Compound & Symmetry & Theory & Result \\
\hline
rhombohedral Co$_3$MnSe$_2$S$_6$ & R$\bar{3}$ & r2SCAN & volume per atom 15.9 A^3/atom \\
Cu3Au-type Pt$_3$Zn & - & r2SCAN & ρ 18.29 g cm⁻³; energy relative to the most stable decomposition products -5 meV per atom; cohesive energy per atom 4.99 eV per atom; D(E$_F$) 0.91 per eV per atom \\
hexagonal MnCuGe & P$\bar{6}$2m & r2SCAN & magnetization M 1.29 μB per atom \\
orthorhombic Mn$_4$Co$_4$Ni$_4$GeSi$_3$ & Cmmm & r2SCAN & compression modulus 200 GPa \\